Hg₂Ca [Imma]
functional: PBEsol
volume per atom: 24.3 A^3/atom

Cd4Zn2SeS3Te2 [C2]
functional: HSE06
volume per atom: 27.1 A^3/atom

Cu4Zn2Sn2Se7S [P1], at 4.5 GPa
functional: r²SCAN
maximum distance from Zn to its first-shell neighbors: 2.435 Å
ΔV/V0: -5.835 %

Zn₄SSe₂Te [I4̄]
functional: GAM
remark: doubtful: it includes the strain energy of another functional's geometry
formation enthalpy: -0.45 eV per atom

GaNb₂C MAX phase [P6₃/mmc], ε_biax = +1.2% in the (112̄0) plane
functional: PET-MAD-S 1.6 (machine-learned potential)
E_strained − E_unstrained: 3.923 meV/atom
⟨σ∥⟩ (tension positive): 3.721 GPa

CdCu₂SiS₂Te₂ [Fmm2]
functional: LDA
theoretical band gap: 0.22 eV

TaNbMo6 [P4/mmm], +1% biaxial strain in the (100) plane
functional: PET-MAD-S 1.6 (machine-learned potential)
remark: without LO-TO splitting
maximum zone-center phonon frequency (no LO-TO splitting): 228 cm-1

Ag₂MgSc₃ [P4/mmm]
functional: LDA
theoretical band gap: 0.00 eV

Ag₂BeGeS₄ [I4̄2m], lattice parameters set to BeAg₂SnS₄ values
functional: DD-r2SCANH+SOC
theoretical smallest valence-to-conduction band gap at the same k-point: 2.003 eV

Cd4Zn2Al [I4/mmm]
functional: PBEsol
formation enthalpy: 0.15 eV per atom

AlBAs₂ [R3m], at 10 GPa
functional: TASK
theoretical band gap: 1.02 eV

VTiTaC3 [C2]
functional: PBEsol
remark: doubtful: it relaxed to a cell whose proportions differ from the given one's by over 8%
volume per atom: 9.9 A^3/atom

Al5P3BiSb [R3m], +5.4% shear strain between [1-100] and [0001]
functional: HISS
remark: doubtful
theoretical smallest valence-to-conduction band gap at the same k-point: 0.898 eV

SnLa₃O [Pm3̄m]
functional: SCAN
electronic DOS in a window of about ±0.2 eV centered on the Fermi energy: 0.855 states/eV per atom

SnRh₂Ba [R3̄m], +1.5% [0001] uniaxial strain, lateral dimensions fixed
functional: HSE06
remark: without LO-TO splitting
maximum zone-center phonon frequency (no LO-TO splitting): 207 cm-1

MnCu₂SiSe₄ [I4̄2m], ε_biax = +1.6% in the (001) plane
functional: M06-SX
maximum spin magnetic moment on a single atom: 4.562 μB

NaIn3P2Te2 [P-4m2], on the lattice of NaIn3P2Se2
functional: r²SCAN
theoretical band gap: 1.19 eV

KRbTl2O2 [Cm], -0.8% biaxial strain in the (010) plane
functional: r2SCAN+D3(BJ)
static dielectric constant ε0: 9.4

Sn₃Bi₂As₆ [R3m]
functional: r2SCAN+SOC
volume per atom: 25.4 A^3/atom

ZnCuAgSr [R3m]
functional: r²SCAN
e-ph resistivity at room temperature (I ∥ ab): 8.817 μΩ·cm
ρph(300 K) along c: 39.74 μΩ·cm
electron-phonon coupling parameter: 0.419
electron mean free path at room temperature: 10.62 nm

Na2LiTlCl6 [Fm-3m]
functional: HSEsol+SOC
theoretical smallest valence-to-conduction band gap at the same k-point: 2.854 eV

La₆Sb₃Se₂S [C2/m], uniaxial strain ∥ [010]: -3%
functional: r²SCAN
remark: without LO-TO splitting
maximum zone-center phonon frequency (no LO-TO splitting): 199 cm-1

AlGaHgTe₃Se [P1]
functional: vdW-DF-cx
remark: doubtful: it includes the strain energy of another functional's geometry
ΔE_mix vs. I4̄ HgGaAlTe₄ and I4̄ HgGaAlSe₄: 7.166 meV/atom

KZn4P2As [P4/mmm]
functional: r²SCAN
remark: without LO-TO splitting
maximum zone-center phonon frequency (no LO-TO splitting): 313 cm-1